DFT results

tetragonal Mg5Ni2O8 in P42/mmc, No. 131 was studied in r2SCAN+U, where its maximum atomic magnetic moment μ_max equals 1.68 μ_B, its magnetization equals 0.00 T and its min(E_non-FM) − EFM equals -52 meV per magnetic atom.
ZrPd2Zn in P63/mmc was studied in PBEsol, where its volume per atom equals 16.6 Å3/atom.